The (10-10) surface of MoRuP (P-62m) (15.7 Å film) was studied in r2SCAN+rVV10, where its electronic density of states near the Fermi level (within about 0.2 eV) equals 0.845 states/eV per atom.
A (010)-oriented surface of Al6MoTi (C2/m) (thickness t = 5.7 Å) was studied in r2SCAN+D3(BJ)-ATM, where its electronic density of states near the Fermi level (within about 0.2 eV) equals 0.546 states/eV per atom.